Computed values

1. O at an asymmetric GB (misorientation angle 86°, planes (8 -9 1 5)/(4 -3 -1 -15)) in Ru (hcp), lowest arrangement found, 1.93 solute atoms per nm²: r²SCAN (remark: the solute changed the boundary's structure) minimum O-Ru distance 2.00 Å, average Bader partial charge on solute oxygen atoms -0.98 e, Voronoi volume averaged over the oxygen impurity atoms 12.0 Å³